Calculated properties

r²SCAN gives the V4MoMn (101) surface (space group No. 123) a work function of 3.63 eV.
r²SCAN gives the β-Mn-type Mo3Al2C (310) surface a work function of 4.36 eV.
r²SCAN predicts that the La4Pb2O (001) surface (space group No. 139) has a work function of 2.65 eV.
r²SCAN gives the ErRh2Si2 (103) surface (space group No. 139) a work function of 4.30 eV.
r²SCAN predicts that the (-112) surface of Gd5Te7 (space group P-1) has a work function of 3.79 eV.
r²SCAN gives the (001) surface of Pt5ZnP (space group P4/mmm) a work function of 5.43 eV.
r²SCAN gives the LiCa3Ga3 (100) surface (space group No. 12) a work function of 2.90 eV.
r²SCAN predicts that the (001) surface of BaLaPb (space group I4/mmm) has a work function of 2.05 eV.
r²SCAN gives the Hf4AlP (001) surface (space group No. 124) a work function of 4.28 eV.
r²SCAN predicts that the (01-15) surface of Y2Zr2N3 (space group R-3m) has a work function of 3.01 eV.
DFT-LDA gives the Y3Pd2 (0001) surface (space group No. 148) a work function of 3.38 eV.
r²SCAN gives the Tm3Rh4Cd (01-18) surface (space group No. 166) a work function of 3.84 eV.
r²SCAN gives the (210) surface of ZrCoSi (space group Pnma) a work function of 4.22 eV.
r2SCAN+rVV10 predicts that the SrPtGe (210) surface (space group No. 198) has a work function of 3.64 eV.
r²SCAN predicts that the (151) surface of MgAg2Au3 (space group Cmmm) has a work function of 4.41 eV.
r2SCAN+rVV10 predicts that the Ti3ZnN (130) surface (space group No. 63) has a work function of 4.03 eV.
r²SCAN predicts that the TiMo3 (013) surface (space group No. 71) has a work function of 3.82 eV.
r²SCAN predicts that the ordered W0.5Mo0.5 (113) surface (space group No. 65) has a work function of 4.20 eV.
r²SCAN predicts that the HfMoTc2 (110) surface (space group No. 225) has a work function of 4.47 eV.
r²SCAN predicts that the Fe2Ni3 (110) surface (space group No. 12) has a work function of 4.03 eV.
r²SCAN predicts that the Fe2Co3Ga (10-12) surface (space group No. 164) has a work function of 4.79 eV.
r²SCAN gives the Fe5C2 (311) surface (space group No. 15) a work function of 4.38 eV.
r2SCAN+rVV10 predicts that the Hg8In (631) surface (space group No. 139) has a work function of 4.25 eV.
r²SCAN gives the Sc8RuAg2 (20-1) surface (space group No. 12) a work function of 3.31 eV.